Simulation summary

* gaseous MgPh2, name: diphenylmagnesium: B2GP-PLYP-D3(BJ)//ωB97X-D3(BJ) (remark: not checked against measurements) vertical ionization energy 8.48 eV, IP_ad 7.85 eV, adiabatic electron affinity (AEA) 0.56 eV, vertical electron detachment energy of the anion 1.15 eV
* gaseous Y(vinyl)3, name: trivinylyttrium: r²SCAN-D4//ωB97X-D3(BJ) (remark: not checked against measurements) vertical ionization energy 8.09 eV, adiabatic ionization energy (AIE) including structural rearrangement of the cation 4.87 eV, adiabatic electron affinity (AEA) 0.39 eV, vertical electron detachment energy of the anion 0.83 eV
* gaseous CrO2(OEt)2, name: diethoxodioxochromium: ωB97M-V//ωB97X-D3(BJ) (remark: not checked against measurements; the double hybrid and the other functionals disagree) vertical ionization energy 10.36 eV, vertical electron affinity 2.03 eV, adiabatic electron affinity (AEA) 2.83 eV, vertical electron detachment energy of the anion 3.66 eV
* gaseous Cr(C2H4)(CO)4, name: tetracarbonyl(ethylene)chromium: PBE0-D3(BJ)//ωB97X-D3(BJ) (remark: not checked against measurements) vertical ionization energy 7.83 eV, vertical electron affinity 1.31 eV, adiabatic electron affinity (AEA) 1.64 eV, vertical electron detachment energy of the anion 2.33 eV
* gaseous Sc(vinyl)3, name: trivinylscandium: B2GP-PLYP-D3(BJ)//ωB97X-D3(BJ) (remark: not checked against measurements) vertical ionization energy 9.01 eV, adiabatic ionization energy (AIE) including structural rearrangement of the cation 5.39 eV, adiabatic electron affinity (anion optimises to a rearranged structure) 0.24 eV, vertical detachment energy (VDE) of the structurally rearranged anion 0.79 eV
* gaseous HfF4(PH3), name: tetrafluoro(phosphine)hafnium: CCSD(T)//ωB97X-D3(BJ) (remark: not checked against measurements) vertical ionization energy 11.81 eV, adiabatic ionization energy (cation is a weakly bound complex of fragments) 9.81 eV, adiabatic electron affinity (AEA) 0.18 eV, vertical electron detachment energy of the anion 1.26 eV
* gaseous GaBr3(NCMe), name: (acetonitrile)tribromogallium: CCSD(T)//ωB97X-D3(BJ) (remark: not checked against measurements) vertical ionization energy 9.89 eV, IP_ad 9.26 eV, adiabatic electron affinity (AEA) with the anion as a loose complex of fragments 1.62 eV, VDE of the anionic complex of weakly interacting fragments 3.59 eV
* gaseous AsMe2(OtBu), name: (tert-butoxy)dimethylarsine: ωB97M-V//ωB97X-D3(BJ) (remark: not checked against measurements) vertical ionization energy 8.50 eV, IP_ad 7.95 eV